Simulation summary

r2SCAN gives a hole trapped by its own lattice distortion in orthorhombic Ba1 Cu2 Se2 (space group Pnma) (remark: no self-trapped carrier was found) a polaron stabilization energy of 0.00 eV.
HSE06 gives substitutional Ni on the Hf site in orthorhombic HfO₂ (hafnium oxide) (space group Pca2₁) a transition level (-3/-4) above E_v of 5.69 eV and a transition level (-3/-4) below E_c of 0.39 eV.
r2SCAN+rVV10 with HSE06 band edges gives a Ga-site vacancy in monoclinic Br1 Ga1 Po1 (space group P2₁/c) (in the growth that favours it most) a charge-state +3 formation energy (E_F at the VB maximum) of 0.99 eV, a charge-state +2 formation energy (E_F at the VB maximum) of 1.21 eV, a charge-state +1 formation energy (E_F at the VB maximum) of 1.10 eV, a charge-state 0 formation energy (E_F at the VB maximum) of 1.95 eV, a charge-state -1 formation energy (E_F at the VB maximum) of 3.02 eV and a charge-state -2 formation energy (E_F at the VB maximum) of 4.53 eV.
r2SCAN with HSE06 band edges gives an interstitial H atom in monoclinic Ga2 Ge2 O8 Sr1 (space group P2₁/c) an unpaired-spin count for q = +1 of 0.00, an unpaired-spin count for q = 0 of 1 and an unpaired-spin count for q = -1 of 0.00.
r2SCAN predicts that a (0001)-oriented hexagonal La7 Pt3 surface (space group P6₃mc) (a half layer of La termination above 3 La and, on the other side, a half layer of La termination above 3 Pt) has a surface energy averaged over both terminations of 0.87 J m-2 and a mean direction-averaged surface stress (tensile positive) of 0.2 N/m.
r2SCAN with HSE06 band edges gives substitutional Ni on the Mg site in orthorhombic Cu1 Mg1 P1 (space group Pnma) (in the growth that favours it most) (remark: further charges may be stable) a formation energy with the Fermi level at midgap of 1.24 eV.
DD-RSH-CAM gives substitutional N on the O site in rhombohedral B2 Bi1 O6 Sc1 (space group R3̄) a triple donor level (+3/+2) above E_v of 0.39 eV, a triple donor level (+3/+2) below E_c of 5.97 eV, an acceptor ionization energy (0/-1) of 2.49 eV and an acceptor level (0/-1) below E_c of 3.87 eV.
r2SCAN+rVV10 predicts that paired Sb-on-Sr and Sr-on-Sb antisites in monoclinic Sb2 Sr1 (space group P2₁/m) (charge: 0) has a defect formation energy E_form of a closely spaced antisite pair of 2.34 eV.
r2SCAN predicts that an electron trapped by its own lattice distortion in rhombohedral Na1 O12 P3 Sn2 (space group R3̄c) has a polaron stabilization energy of 0.57 eV, an E_c − E_t of 2.51 eV and a strain energy of the distorted lattice of 1.94 eV.
HSE06 predicts that the (110) surface of SnVO4 (space group Cmmm) (ending in O over Sn, from the bulk band edges) has a conduction band minimum below the vacuum level of 5.95 eV.
r2SCAN gives the (110) surface of BeGeP2 (space group I-42d) (ending in P over BeGe, from the bulk band edges) a VBM depth below vacuum of 5.56 eV.
HSE06 gives a N-site vacancy in monoclinic C₁₂H₁₀CdN₂O₈ (space group P2/c) a donor level (+1/0) above E_v of 1.81 eV, a donor ionization energy (+1/0) of 1.72 eV, an acceptor ionization energy (0/-1) of 3.11 eV and an acceptor level (0/-1) below E_c of 0.42 eV.
r2SCAN+rVV10 with HSE06 band edges predicts that Tm on Hg's site in HgZn2Se3 (space group Cc) (in the growth that favours it most) has a formation energy with the Fermi level at midgap of 1.14 eV.
r2SCAN with HSE06 band edges predicts that an interstitial H atom in bridgmanite (magnesium metasilicate) (space group Pnma) has a transition level (+1/-1) above E_v of 6.03 eV and a transition level (+1/-1) below E_c of 1.91 eV.
HSE06 predicts that substitutional Mg on the Cu site in orthorhombic Ag1 Cu2 P1 S4 (space group Pmn2₁) has a transition level (+1/-1) above E_v of 2.07 eV and a transition level (+1/-1) below E_c of 0.35 eV.
HSE06 predicts that a (0 0 1)-oriented triclinic As1 Ca1 O3 surface (space group P1̄) (O (out of AsO₂) termination above AsO (out of AsO₂) and As, from the bulk band edges) has a VBM depth below vacuum of 8.51 eV.